Computed values

TS of the protolysis SnClF(g) + HF(g) → SnF2(g) + HCl(g), singlet path by ωB97X-D3(BJ) → incipient H–Cl bond distance 1.41 angstrom, Mayer bond index for the forming H-Cl bond 0.69
the transition state of the gas-phase protolysis SiCl2(NH2)2 + NH3 → SiCl(NH2)3 + HCl, singlet path by ωB97X-D3(BJ) → incipient H–Cl bond distance 1.55 angstrom, Mayer bond index for the forming H-Cl bond 0.58